With spin-polarized r2SCAN+rVV10 on geometries relaxed without spin, we obtain for a short-circuited asymmetric capacitor of tetragonal PbTiO3 (001) (P4mm) on SrRuO3(001) with SrO termination, topped by Pd(001) (17 cation planes thick, ending in TiO2, cubic perovskite SrRuO3 and fcc Pd strained to fit the film, abrupt single-domain model, at the bottom electrode) (remark: the same calculation in r2SCAN+rVV10 missed its lab check; sensitive to spin; a band edge is near the Fermi level in r2SCAN+rVV10, so carriers may spill into the film; carriers spilled into the film in r2SCAN+rVV10, so barriers and fields reflect a pinned band edge, not the interface; includes any change in the interface's bonding) a ΔΦB for electrons (P away from electrode − P toward electrode) of 1.67 eV.

With PBEsol on r2SCAN+rVV10 geometries, we obtain for the TiN/o-Hf0.5Zr0.5O2/TiN stack in short circuit ((001)-oriented Pca2_1 film, Ti-terminated (111) electrodes) (8 cation planes thick, ordered alloy, rock-salt TiN strained to fit the film, abrupt single-domain model, polarization counted from cubic fluorite, with Ru in place of the metal of the electrode's first plane at its top interface, at the bottom electrode) (remark: the same calculation in r2SCAN+rVV10 missed its lab check; includes any change in the interface's bonding) a ΔΦB for electrons (P away from electrode − P toward electrode) of 0.66 eV.

Calculations on a short-circuited IrAl(110)/HfO2(001)/IrAl(110) capacitor with a ferroelectric Pca2_1 film (sharp-interface monodomain model, 8 cation planes, IrAl (CsCl prototype) strained to the film's in-plane cell, cubic fluorite reference for P) with r2SCAN+rVV10 (remark: this method missed its lab check; sensitive to the k-mesh; includes any change in the interface's bonding) yield a ΔΦB for electrons (P away from electrode − P toward electrode) of -0.26 eV and an effective electrode screening length (λ_eff) of -0.020 Å.

With r2SCAN+rVV10, we obtain for a ferroelectric o-phase (Pca21) Hf0.5Zr0.5O2 (001) layer between two grounded W (110) contacts (8 cation planes thick, ordered alloy, bcc W strained to fit the film, single domain, polarization counted from cubic fluorite, with Ga in place of all the outermost cations and 1/2 O removed for each outermost cation at its top interface, at the bottom electrode) (remark: this method missed its lab check; an interface reacted; includes any change in the interface's bonding) a ΔΦB for electrons (P away from electrode − P toward electrode) of -0.49 eV and an effective electrode screening length (λ_eff) of -0.042 Å.

Calculations on the ZrN/o-HfO2/ZrN stack in short circuit ((001)-oriented Pca2_1 film, N-terminated (111) electrodes) (8 cation layers thick, ZrN (NaCl structure) strained to the film's in-plane lattice, single-domain state, abrupt interfaces, polarization zero at cubic fluorite) with RPBE on r2SCAN+rVV10 geometries (remark: the same calculation in r2SCAN+rVV10 missed its lab check; the electrode is strained by up to 6.9%; an electrode reconstructed; includes any change in the interface's bonding) yield a ΔΦB for electrons (P away from electrode − P toward electrode) of -1.46 eV.

Calculations on a wurtzite-phase Al0.67Sc0.33N(0001) layer between two platinum (111) contacts held at the same potential (8 cation planes thick, ordered alloy with zigzag chains of the rarer cation, fcc Pt strained to fit the film, abrupt single-domain model, with Nb in place of the metal of the electrode's first plane at its top interface, at the bottom electrode) with TASK on r2SCAN+rVV10 geometries (remark: the same calculation in r2SCAN+rVV10 missed its lab check; an electrode reconstructed; includes any change in the interface's bonding) yield a ΔΦB for electrons (P away from electrode − P toward electrode) of -0.45 eV.

Calculations on a short-circuited RuAl(110)/Hf0.5Zr0.5O2(001)/RuAl(110) capacitor with a ferroelectric Pca2_1 film (8 cation planes thick, ordered alloy, CsCl-type RuAl strained to fit the film, abrupt single-domain model, polarization counted from cubic fluorite, with 1/2 F added for each outermost cation at its top interface, at the bottom electrode) with PBEsol with a finer k-mesh on r2SCAN+rVV10 geometries (remark: the same calculation in r2SCAN+rVV10 missed its lab check; includes any change in the interface's bonding) yield a ΔΦB for electrons (P away from electrode − P toward electrode) of -0.03 eV.

Calculations on a ferroelectric o-phase (Pca21) Hf0.5Zr0.5O2 (001) layer between two grounded Pt (111) contacts (monodomain ordered-alloy ferroelectric 8 cation layers thick, fcc Pt constrained to its in-plane lattice, abrupt interfaces, polarization with respect to Fm-3m fluorite) with LDA on r2SCAN+rVV10 geometries (remark: the same calculation in r2SCAN+rVV10 missed its lab check; the electrode is strained by up to 5.7%; an electrode reconstructed; includes any change in the interface's bonding) yield a ΔΦB for electrons (P away from electrode − P toward electrode) of -0.39 eV.

Calculations on a shorted capacitor of polar (Pca21) HfO2 (001) between LaO-ended LaNiO3(001) electrodes (8 cation planes thick, cubic perovskite LaNiO3 strained to fit the film, abrupt single-domain model, polarization counted from cubic fluorite) with spin-polarized r2SCAN+rVV10 on geometries relaxed without spin (remark: the same calculation in r2SCAN+rVV10 missed its lab check; the electrode is strained by up to 6.6%; an electrode reconstructed; includes any change in the interface's bonding) yield a ΔΦB for electrons (P away from electrode − P toward electrode) of 0.34 eV.

Calculations on a shorted capacitor of polar (Pca21) Hf0.5Zr0.5O2 (001) between Ta-ended TaN(111) electrodes (8 cation planes thick, ordered alloy, rock-salt TaN strained to fit the film, abrupt single-domain model, polarization counted from cubic fluorite, with 1 O added for each outermost cation at its top interface, at the bottom electrode) with PBEsol on r2SCAN+rVV10 geometries (remark: the same calculation in r2SCAN+rVV10 missed its lab check; an electrode reconstructed; includes any change in the interface's bonding) yield a ΔΦB for electrons (P away from electrode − P toward electrode) of -0.72 eV.

Calculations on a shorted capacitor of polar (Pca21) Hf0.5Zr0.5O2 (001) between Mo(110) electrodes (8 cation planes thick, ordered alloy, bcc Mo strained to fit the film, abrupt single-domain model, polarization counted from cubic fluorite, with Al in place of the metal of the electrode's first plane at its top interface, at the bottom electrode) with PBEsol with a finer k-mesh on r2SCAN+rVV10 geometries (remark: the same calculation in r2SCAN+rVV10 missed its lab check; an electrode reconstructed; includes any change in the interface's bonding) yield a ΔΦB for electrons (P away from electrode − P toward electrode) of -0.01 eV.

Calculations on a shorted capacitor of polar (Pca21) Hf0.5Zr0.5O2 (001) between Rh(001) electrodes (8 cation planes thick, ordered alloy, fcc Rh strained to fit the film, abrupt single-domain model, polarization counted from cubic fluorite) with PBEsol on r2SCAN+rVV10 geometries (remark: the same calculation in r2SCAN+rVV10 missed its lab check; the electrode is strained by up to 6.2%; an electrode reconstructed; includes any change in the interface's bonding) yield a ΔΦB for electrons (P away from electrode − P toward electrode) of -0.65 eV.

With RPBE on r2SCAN+rVV10 geometries, we obtain for a ferroelectric o-phase (Pca21) Hf0.5Zr0.5O2 (111) layer between two grounded Ru (0001) contacts (6 cation planes thick, ordered alloy, hcp Ru strained to fit the film, abrupt single-domain model, polarization counted from cubic fluorite, with Hf in place of all the outermost cations at its top interface, at the top electrode) (remark: the same calculation in r2SCAN+rVV10 missed its lab check; includes any change in the interface's bonding) a ΔΦB for electrons (P away from electrode − P toward electrode) of -0.15 eV.

With TASK on r2SCAN+rVV10 geometries, we obtain for the TiB2/o-ZrO2/TiB2 stack in short circuit ((001)-oriented Pca2_1 film, B-terminated (0001) electrodes) (sharp-interface monodomain model, 8 cation planes, TiB2 (AlB2 prototype) strained to the film's in-plane cell, cubic fluorite reference for P) (remark: the same calculation in r2SCAN+rVV10 missed its lab check; includes any change in the interface's bonding) a ΔΦB for electrons (P away from electrode − P toward electrode) of -0.76 eV.

With PBEsol with a finer k-mesh on r2SCAN+rVV10 geometries, we obtain for a shorted capacitor of polar (Pca21) ZrO2 (001) between Au(111) electrodes (8 cation planes thick, fcc Au strained to fit the film, abrupt single-domain model, polarization counted from cubic fluorite) (remark: the same calculation in r2SCAN+rVV10 missed its lab check; an electrode reconstructed; includes any change in the interface's bonding) a ΔΦB for electrons (P away from electrode − P toward electrode) of -0.18 eV.

Calculations on a ferroelectric o-phase (Pca21) HfO2 (111) layer between two grounded Ru (0001) contacts (6 cation planes thick, hcp Ru strained to fit the film, abrupt single-domain model, polarization counted from cubic fluorite, with 1/2 O removed and 1/2 F added for each outermost cation at its top interface, at the top electrode) with PBEsol on r2SCAN+rVV10 geometries (remark: the same calculation in r2SCAN+rVV10 missed its lab check; includes any change in the interface's bonding) yield a ΔΦB for electrons (P away from electrode − P toward electrode) of -0.31 eV.

With r2SCAN+rVV10, we obtain for a shorted capacitor of wurtzite Al0.67Sc0.33N (0001) on Ti-ended TiN(111) and under W(110) (8 cation planes thick, ordered alloy with zigzag chains of the rarer cation, rock-salt TiN and bcc W strained to fit the film, abrupt single-domain model, at the top electrode) (remark: this method missed its lab check; the bottom electrode is strained by up to 5.6%; includes any change in the interface's bonding) a ΔΦB for electrons (P away from electrode − P toward electrode) of -0.46 eV and an effective electrode screening length (λ_eff) of -0.018 Å.

Calculations on a shorted capacitor of wurtzite Al0.67Sc0.33N (0001) on Pt(111) and under W(110) (8 cation planes thick, ordered alloy with zigzag chains of the rarer cation, fcc Pt and bcc W strained to fit the film, abrupt single-domain model, at the top electrode) with PBEsol on r2SCAN+rVV10 geometries (remark: the same calculation in r2SCAN+rVV10 missed its lab check; an electrode reconstructed; includes any change in the interface's bonding) yield a ΔΦB for electrons (P away from electrode − P toward electrode) of -0.37 eV.

Calculations on the VN/o-Hf0.5Zr0.5O2/VN stack in short circuit ((001)-oriented Pca2_1 film, V-terminated (111) electrodes) (cation-ordered monodomain film of 8 cation layers, rocksalt VN electrodes strained to the film lattice, sharp interfaces, P relative to cubic fluorite) with r2SCAN+rVV10 (remark: this method missed its lab check; includes any change in the interface's bonding) yield a ΔΦB for electrons (P away from electrode − P toward electrode) of -0.48 eV and an effective electrode screening length (λ_eff) of -0.035 Å.

Calculations on the TiN/o-ZrO2/TiN stack in short circuit ((001)-oriented Pca2_1 film, Ti-terminated (111) electrodes) (8 cation planes thick, rock-salt TiN strained to fit the film, abrupt single-domain model, polarization counted from cubic fluorite, with 1/2 O added for each outermost cation at its top interface, at the top electrode) with spin-polarized r2SCAN+rVV10 on geometries relaxed without spin (remark: the same calculation in r2SCAN+rVV10 missed its lab check; a band edge is near the Fermi level in r2SCAN+rVV10, so carriers may spill into the film; electrons in the film probably pin an interface's barrier; includes any change in the interface's bonding) yield a ΔΦB for electrons (P away from electrode − P toward electrode) of 0.19 eV.

With LDA on r2SCAN+rVV10 geometries, we obtain for a polar tetragonal (P4mm) PbZr0.5Ti0.5O3(001) slab between the (001) faces of two short-circuited rhodium electrodes (17-cation-plane film ending in (Zr,Ti)O2, chemically ordered alloy, fcc Rh lattice-matched to the film, atomically abrupt single-domain model) (remark: the same calculation in r2SCAN+rVV10 missed its lab check; the electrode is strained by up to 6.0%; a band edge may be pinned at the Fermi level; includes any change in the interface's bonding) a ΔΦB for electrons (P away from electrode − P toward electrode) of 0.87 eV.